DFT results

aqueous [Pd(C3H4N2)(H2O)3]²⁺, square planar, singlet, ligand bound by 1 ring N, protonated at ring N; ligand, in any protonation state: pyrazole by B3LYP-D4/C-PCM with no outer waters => bond distance between the palladium centre and the N donor in the ligand ring 1.984 Å, shortest Pd–OH2 bond length 2.050 Å, maximum Pd–O(water) bond length 2.070 Å